Simulation summary

* one W adatom on strained Ti(0001) (εxx = εyy = +3%): transition-state theory on r²SCAN+rVV10 (remark: not checked against measurements; functionals disagree on its spin; the prefactor is assumed, and may be tenfold off) rate per path of hopping in the easiest direction (25 °C) 4.3e+10 s⁻¹, rate per path of hopping in the easiest direction (100 °C) 1.5e+11 s⁻¹
* isolated Cu adatom on Al(111) whose top layer contains Co at a fraction of 1/4: transition-state theory on RPBE with PBEsol's prefactor (remark: not checked against measurements; the adatom is partly embedded, or the surface buckles under it; the clean slab's structure differs between functionals; the added element's arrangement is assumed; the prefactor is assumed, and may be tenfold off) rate per path of hopping in the easiest direction (25 °C) 2.3e-11 s⁻¹, rate per path of hopping in the easiest direction (100 °C) 1.1e-06 s⁻¹, rate per path of hopping in the easiest direction (250 °C) 0.23 s⁻¹, rate per path of hopping in the easiest direction (400 °C) 200 s⁻¹
* W adatom on pseudomorphic 2 ML Ru/Pt(111): transition-state theory on r²SCAN+rVV10 (remark: not checked against measurements; the program warned about an electronic state; the added element's arrangement is assumed; the prefactor is assumed, and may be tenfold off) rate per path of hopping in the easiest direction (25 °C) 51 s⁻¹, rate per path of hopping in the easiest direction (100 °C) 11000 s⁻¹, rate per path of hopping in the easiest direction (250 °C) 5.2e+06 s⁻¹, rate per path of hopping in the easiest direction (400 °C) 1.7e+08 s⁻¹
* lone Mn ad-atom on Ta(100): transition-state theory on r²SCAN+rVV10 (remark: this method missed its lab check on barriers; functionals disagree on its spin) rate per path of hopping in the easiest direction (25 °C) 7.8e-07 s⁻¹, rate per path of hopping in the easiest direction (100 °C) 0.0042 s⁻¹, rate per path of hopping in the easiest direction (250 °C) 76 s⁻¹, rate per path of hopping in the easiest direction (400 °C) 18000 s⁻¹